Computed values

an As vacancy near the interface of Al2O3 on As-terminated In0.5Ga0.5As(001) (site 6.8 Å inside In0.5Ga0.5As from interface 1, where the upper (001) face of In0.5Ga0.5As, terminated by As, meets Al2O3, with 2 Ga and 2 In nearest neighbours) was studied in HSE06 (remark: one site in one model; one charge is only metastable; the defect moves or rebonds away from this site; includes a wider rearrangement of the stack; not converged with the cell's size; this method missed its lab check), where its trap energy ET − Ev in In0.5Ga0.5As band-edge reference, vertical transition -2 → -3 equals 1.00 eV, its structural relaxation energy after vertical charging, q = -2 to q = -3 equals 0.27 eV, its trap energy ET − Ev in In0.5Ga0.5As band-edge reference, vertical transition -3 → -2 equals 0.55 eV, its structural relaxation energy after vertical charging, q = -3 to q = -2 equals 0.18 eV and its ΔQ = (Σ mi ΔR_i²)^½ between charge states -2 and -3 equals 5.5 amu^½ Å.